Task: estimate the PW91 result for HfZr2TiN4 (space group C2) (remark: doubtful: it includes the strain energy of another functional's geometry).
Answer: relative energy vs. the Pmm2 ordering with 62% heteroatomic pairs -7.142 meV atom⁻¹